{"compound": "Bi2Sb4Se3Te6", "space_group": "C2/m", "system": "two-dimensional (2D) nanosheet, 1L", "method": "PBE+D3(BJ)", "formation energy [eV/atom]": -0.14}
{"compound": "YScTa2O8", "space_group": "P1", "method": "MACE-MPA-0 (machine-learned potential)", "isotropic aggregate VS [km s⁻¹]": 3.230, "θD from elastic constants [K]": 472.2}
{"compound": "TaWMo", "space_group": "I4mm", "system": "(100) surface, 6.4 Å film", "method": "DFT (PBE)", "remark": "doubtful: it includes the strain energy of another functional's geometry", "surface energy per unit area [J/m^2]": 3.73}
{"compound": "wurtzite aluminium nitride", "system": "neutral Al vacancy, 36-atom supercell", "method": "PBE+D3(BJ)", "M_tot per cell [μB]": 3.001, "maximum local spin moment [μB]": 0.417}
{"compound": "NiMn", "space_group": "P4/mmm", "method": "r2SCAN+rVV10", "remark": "doubtful", "DOS within ~0.4 eV of EF [states/eV per atom]": 0.667}
{"compound": "Ge2Si5", "space_group": "R3m", "system": "neutral Si vacancy (site 4 of 10), 42-atom supercell", "method": "GFN1-xTB (tight binding)", "calculated HOMO-LUMO energy gap ΔEHL [eV]": 0.000}
{"compound": "PdAu", "space_group": "R-3m", "system": "+1% biaxial epitaxial strain on (0001), i.e. {111} referred to the cubic parent cell", "method": "DFT (PBE)", "remark": "doubtful", "DOS within ~0.4 eV of EF [states/eV per atom]": 0.623}
{"compound": "pentaniobium trisilicide (Nb5Si3)", "space_group": "Fmmm", "method": "DFT (PBEsol)", "DOS within ~0.4 eV of EF [states/eV per atom]": 0.415}
{"compound": "tetragonal hafnium(IV) oxide (101) surface", "system": "film 11.9 angstroms in thickness", "method": "DFT (PBE)", "CBM depth below vacuum [eV]": 2.48, "experiment": "HfO2 (phase not stated): electron affinity = 2.7 eV"}
{"compound": "PaSO", "space_group": "F-43m", "system": "As replacing S, 1 in every 8 substituted", "method": "DFT (r2SCAN)", "DOS within ~0.4 eV of EF [states/eV per atom]": 1.400}
{"compound": "indium monoantimonide (InSb)", "system": "(110) thin film, ca. 12 Å thick, outermost antimony exchanged for arsenic", "method": "PBE+D3(BJ)", "CBM depth below vacuum [eV]": 4.00}
{"compound": "iron hemiboride (Fe2B)", "space_group": "I4/mcm", "system": "(101) face, film 4.8 angstroms in thickness", "method": "DFT-LDA", "remark": "doubtful: it includes the strain energy of another functional's geometry", "surface energy per unit area [J/m^2]": 3.40}
{"compound": "ordered Hf0.75Zr0.25N", "space_group": "Imm2", "method": "DFT (r2SCAN)", "remark": "doubtful: it includes the strain energy of another functional's geometry", "formation energy [eV/atom]": -1.95}
{"compound": "Li4WO4 (101) surface", "space_group": "I4/m", "system": "film 11.7 angstroms in thickness", "method": "DFT (PBE)", "work function Φ [eV]": 3.02}
{"compound": "SrAl2Si2", "space_group": "P-3m1", "system": "(11-20) surface, 6.3 Å film", "method": "DFT (PBEsol)", "work function Φ [eV]": 3.85}
{"compound": "TiBiRu2O6", "space_group": "R3", "method": "MACE-MPA-0 (machine-learned potential)", "shear modulus (VRH average) [GPa]": 22.19, "VRH Young's modulus [GPa]": 64.01, "highest Gamma-point phonon wavenumber of the calculated cell [cm⁻¹]": 555.9, "VRH Poisson's ratio": 0.443, "polycrystalline longitudinal sound velocity [km s⁻¹]": 5.260, "isotropic aggregate VS [km s⁻¹]": 1.688}
{"compound": "SnSi4C2Ge3", "space_group": "Cm", "system": "neutral Ge self-interstitial, 30-atom supercell, referenced to the pure elements", "method": "PET-MAD-S 1.6 (machine-learned potential)", "E_form [eV]": 2.75}
{"compound": "InGaSe2", "space_group": "P63mc", "system": "sheet, 1 layer", "method": "HSE06@PBE", "calculated direct band gap [eV]": 2.420}
{"compound": "W2Mo2S5Te3", "space_group": "Cm", "system": "two-dimensional (2D) nanosheet, 2-layer-thick film", "method": "PBE+D3(BJ)", "mean distance to the closest neighbouring atom [angstrom]": 2.477, "thickness d from the bottommost to the topmost atom [angstrom]": 10.90, "average layer spacing d_avg [angstrom]": 6.816}
{"compound": "ordered InSe0.625S0.375", "space_group": "Pm", "system": "neutral S on the Se site (site 1 of 5), 32-atom supercell, referenced to the pure elements", "method": "MACE-MPA-0+D3(BJ) (machine-learned potential)", "E_form [eV]": -0.24}
{"compound": "Cd6S5Se", "space_group": "Cm", "system": "As replacing S (site 5 of 5), As doping level: 20%", "method": "RPBE+D3", "calculated widest band gap in the vicinity of the Fermi level [eV]": 0.218, "calculated HOMO-LUMO energy gap ΔEHL [eV]": 0.000}
{"compound": "Na2HgO2 (100) surface", "space_group": "I4/mmm", "system": "film 3.5 angstroms in thickness", "method": "DFT (PBE)", "mean distance to the closest neighbouring atom [angstrom]": 2.064, "separation of the film's two opposite outermost atomic planes [angstrom]": 2.272, "shortest interatomic distance [angstrom]": 1.985}
{"compound": "Au4PbBi", "space_group": "I-4m2", "system": "Sb substituting for Bi, under -0.8% of biaxial strain in the (001) plane, 1 in 4", "method": "DFT (PBE)", "cell parameter a [angstrom]": 5.697, "lattice constant c [angstrom]": 8.120, "doped-site bond distance d_avg, averaged over the 16 nearest neighbours [angstrom]": 3.374, "volume change per atom [%]": -0.331}
{"compound": "ordered Ga2Te2.5S0.5", "space_group": "P1", "method": "PET-OMAD-S (machine-learned potential)", "bulk modulus [GPa]": 27}